DFT results

* Li4TeSeS4 (C2/m, no. 12): r²SCAN+D3(BJ) electron effective mass 0.38 m_e
* K3RbCl4F4 (Amm2): DFT (r2SCAN) electron effective mass 1.70 m_e
* Cs2MgI4 (I4/mmm): TASK electron effective mass 0.57 m_e
* CaHfIrAl (F$\bar{4}$3m, cubic): OFR2 electron effective mass 0.86 m_e
* lithium hexafluoroplumbate(IV) (P$\bar{3}$1m, trigonal): revTPSS electron effective mass 0.83 m_e
* RbKTl$_{2}$Br$_{2}$Cl$_{2}$ (P2/m, monoclinic): mBEEF electron effective mass 0.54 m_e
* RbTaAs$_{2}$ (I$\bar{4}$2d, tetragonal): DFT (r2SCAN) electron effective mass 0.54 m_e
* Cu2TiF6 (P-31m): MS2 (remark: doubtful) electron effective mass 3.44 m_e
* Cu$_{2}$Au$_{2}$SnPbO$_{4}$ (C2, monoclinic): hybrid DFT (HSE06) electron effective mass 0.40 m_e
* SrZnSO5 (C2/c): DFT (r2SCAN) electron effective mass 0.37 m_e
* BaCdF4 (Cmcm): DFT-PBEsol electron effective mass 0.53 m_e
* Al$_{3}$As$_{2}$Sb (I$\bar{4}$m2, tetragonal): mTASK (remark: doubtful) electron effective mass 0.34 m_e
* SrCaSeTe (R3m, rhombohedral): DFT (r2SCAN) electron effective mass 0.38 m_e
* Si$_{7}$C$_{5}$ (P31m, trigonal): TPSS electron effective mass 0.34 m_e
* MgPbC$_{4}$N$_{4}$S$_{4}$ (I$\bar{4}$, tetragonal): r²SCAN+rVV10+SOC electron effective mass 1.86 m_e
* Pb$_{7}$STe$_{6}$ (R$\bar{3}$m, rhombohedral): DFT-PBEsol (remark: doubtful) electron effective mass 0.12 m_e